Simulation summary

Crystal  System  Method  Remark  Result
clean NiSi(010) surface (indexed in Pnma with b as the shortest axis)  C atom (bonded to 3 H and C; one of 8 alike) of intact adsorbed Ti(OiPr)4, adsorbate coverage of 0.44 per nm²  PBEsol ΔSCF on r2SCAN+rVV10 geometries  its lab check passed, but had no case like this; the thin slab distorts; the surface is metastable, as it has a lower form; partly dissociated, with a bond stretched by over 18%  core-level C 1s binding energy (from the Fermi level, calibrated to one measured line) 285.24 eV
hydroxylated (0001) surface of α-Al2O3 with a bridging OH density of 15.3 nm⁻²  C atom (in a molecule with no bond to the surface; bonded to 3 H and N; one of 2 alike) of intact adsorbed 1,3-dimethylimidazol-2-ylidene, adsorbate coverage of 0.73 per nm²  HSE06 ΔSCF on r2SCAN+rVV10 geometries  -  core-level C 1s binding energy (from the vacuum level of the adsorbate-free surface, calibrated to one measured line) 290.98 eV
adsorbate-free Pt (111) facet  C atom (in C5O5W; bonded to O and W, and to Pt of the surface; one of 3 alike) of the adsorbed product of the step W(CO)6 → W(CO)5* + CO*, adsorbate coverage of 0.94 per nm²  r2SCAN ΔSCF on r2SCAN+rVV10 geometries  its lab check passed, but had no case like this; the program warned about the relaxation's electronic state; the product may have lower forms  core-level C 1s binding energy (from the Fermi level, calibrated to one measured line) 285.43 eV
hydroxylated wurtzite ZnO(0001) surface with 5.6 OH per nm² in bridge sites  C atom (in C2H5OZn; bonded to 2 H, O and C) of the adsorbed product of the step O-ZnEt* + N2O → O-Zn(OEt)* + N2 (earlier: ZnEt2 binds at O-H and loses Et as C2H6), adsorbate coverage of 0.92 per nm²  PBEsol ΔSCF on r2SCAN+rVV10 geometries  its lab check passed, but had no case like this; the slab has an unscreened polarization field; the slab's own field lowers the top's lines by roughly 0.2 eV against the substrate's; the product may have lower forms  core-level C 1s binding energy (from the vacuum level of the adsorbate-free surface, calibrated to one measured line) 289.25 eV
HfO2(-111) (monoclinic, hydroxylated, 2.3 terminal OH nm⁻² + 2.3 bridging OH nm⁻²)  C atom (in C12H30N4W; bonded to 3 H and C; 2.4 Å above the adsorbate-free surface's top heavy atom; one of 3 alike) of reacted W(NtBu)2(NMe2)2 (turned into C12H31N4OW (with OH from the slab, on Hf and O)), adsorbate coverage of 0.57 per nm²  HSE06 ΔSCF on r2SCAN+rVV10 geometries  its lab check passed, but had no case like this; other products may be lower  core-level C 1s binding energy (from the vacuum level of the adsorbate-free surface, calibrated to one measured line) 289.33 eV
bare β-Ga2O3 (010) surface  C atom (in C2H6Al; bonded to 3 H and Al, and to Ga of the surface) of reacted AlMe3 (split into C2H6Al (on Ga and O) and CH3 (on Ga)), adsorbate coverage of 0.73 per nm²  r2SCAN ΔSCF on r2SCAN+rVV10 geometries  its lab check passed, but had no case like this; the surface is metastable, as it has a lower form; other products may be lower  core-level C 1s binding energy (from the vacuum level of the adsorbate-free surface, calibrated to one measured line) 290.64 eV
adsorbate-free Cu (111) facet  C atom (bonded to 3 H and Al) of intact adsorbed AlMe, adsorbate coverage of 1.14 per nm²  PBEsol ΔSCF on r2SCAN+rVV10 geometries  its lab check passed, but had no case like this; the hole is probably overscreened in this small cell  core-level C 1s binding energy (from the Fermi level, calibrated to one measured line) 283.77 eV
bare β-Si3N4 (0001) surface  C atom (bonded to 2 H, N and C; C-N 1.46 Å, C-C 1.53 Å; one of 3 alike) of intact adsorbed Hf(NEtMe)4, adsorbate coverage of 0.67 per nm²  PBEsol ΔSCF on r2SCAN+rVV10 geometries  its lab check passed, but had no case like this; the surface is metastable, as it has a lower form; partly dissociated, with a bond stretched by over 18%  core-level C 1s binding energy (from the vacuum level of the adsorbate-free surface, calibrated to one measured line) 291.29 eV
adsorbate-free Ru (0001) facet  C atom (bonded to 3 H and C; one of 8 alike) of intact adsorbed Ti(OiPr)4, adsorbate coverage of 0.63 per nm²  RPBE ΔSCF on r2SCAN+rVV10 geometries  its lab check passed, but had no case like this  core-level C 1s binding energy (from the Fermi level, calibrated to one measured line) 284.95 eV
pristine GaN(10-10)  C atom (bonded to 3 H and N; one of 8 alike) of intact adsorbed Ti(NMe2)4, adsorbate coverage of 1.01 per nm²  PBEsol ΔSCF on r2SCAN+rVV10 geometries  its lab check passed, but had no case like this; partly dissociated, with a bond stretched by over 18%  core-level C 1s binding energy (from the vacuum level of the adsorbate-free surface, calibrated to one measured line) 290.56 eV
distorted form of the adsorbate-free c-TaN(100) surface  C atom (bonded to H and 2 C; C-C 1.37 to 1.46 Å) of intact adsorbed Pt(MeCp)Me3, adsorbate coverage of 0.65 per nm²  PBEsol ΔSCF on r2SCAN+rVV10 geometries  its lab check passed, but had no case like this; the thin slab distorts; the surface is metastable, as it has a lower form; partly dissociated, with a bond stretched by over 18%; the slab is probably too thin, so it may be 0.4 eV off  core-level C 1s binding energy (from the Fermi level, calibrated to one measured line) 284.32 eV
pristine Cu2O(111)  C atom (in C4H10AlO; bonded to H, O and 2 C) of reacted AlMe2(OiPr) (split into C4H10AlO (on Cu and O) and CH3 (on O)), adsorbate coverage of 0.81 per nm²  PBEsol ΔSCF on r2SCAN+rVV10 geometries  its lab check passed, but had no case like this; another termination may be more stable; the surface is metastable, as it has a lower form; includes a rearrangement of the slab; other products may be lower  core-level C 1s binding energy (from the vacuum level of the adsorbate-free surface, calibrated to one measured line) 291.79 eV